Calculated properties

## LaNiN3 [C2/m]
DFT (r2SCAN) results
VB1–VB2 splitting: 0.75 eV

## AcNaPb2Se4 [I4/mmm]
r2SCAN+rVV10 results
VB1–VB2 splitting: 0.11 eV

## Na2SbScSe4 [P2/m]
r2SCAN+rVV10 results
VB1–VB2 splitting: 0.88 eV

## potassium arsenide (K3As) [P63/mmc]
r2SCAN+rVV10 results
VB1–VB2 splitting: 0.00 eV

## β-cadmium diphosphide
DFT (r2SCAN) results
VB1–VB2 splitting: 0.13 eV

## Tl2TbDySe4 [P2/m]
r2SCAN+rVV10 results
VB1–VB2 splitting: 0.98 eV

## BiBr6Cs2Ga [I4/m]
r2SCAN+rVV10 results
VB1–VB2 splitting: 2.49 eV

## InMg2O6Sb [R3]
DFT (r2SCAN) results
VB1–VB2 splitting: 0.02 eV

## AgCaS3Sc [Cmcm]
DFT (r2SCAN) results
VB1–VB2 splitting: 0.00 eV

## AtO6Ra2Rb [R-3]
DFT (r2SCAN) results
VB1–VB2 splitting: 0.13 eV

## Bi2HfO6Sr [R3]
DFT (r2SCAN) results
VB1–VB2 splitting: 0.25 eV

## Ge2Li2NbOs2V [P-4m2]
DFT (r2SCAN) results
VB1–VB2 splitting: 0.09 eV

## C12H8Cl2N2O4S [P-1]
r2SCAN+rVV10 results
VB1–VB2 splitting: 0.09 eV

## Mg3O12Si4 [Cc]
r2SCAN+rVV10 results
VB1–VB2 splitting: 0.00 eV

## cubic magnesium hexafluorozirconate
DFT (r2SCAN) results
VB1–VB2 splitting: 0.00 eV

## cesium trivanadate (CsV3O8) [P21/m]
DFT (r2SCAN) results
VB1–VB2 splitting: 0.00 eV